crystal; case; theory; remark; minimum interfacial Co-N distance [Å]; minimum interfacial Co-Ti distance [Å]; minimum interfacial Si-N distance [Å]; minimum interfacial Si-Ti distance [Å]
coincidence interface of B20 CoSi(001) with TiN(001); 4:9 heterointerface supercell, azimuthal angle 0°, misfit strain of -2.4% and -2.4% accommodated in TiN; DFT-r2SCAN; "an idealized interface; the interface was relaxed in a higher electronic state"; 2.12; 2.52; 2.31; 2.54